- TiMn2S6 [C2/m], at 1 GPa: rev-vdW-DF2 lattice constant a 14.57 Å, lattice constant b 3.290 Å, lattice constant c 6.928 Å, density 3.671 g/cm³, mean distance to the nearest neighbour 2.326 Å, shortest distance from Ti to its first shell of neighbours 2.403 Å
- NbS3 [Cmcm]: PBEsol+DMFT computed band gap 0.00 eV; vs experimental value: NbS3 (type II, P21/m): band gap 0.38 eV (Peierls (CDW) gap 2Δ, below the Peierls transition, resistivity)
- sulvanite-type Cu$_{3}$NbTe$_{4}$: r2SCAN computed band gap 1.12 eV
- cesium telluride (Cs$_{2}$Te$_{5}$) [C2/m, monoclinic]: LDA volume 38.2 Å³/atom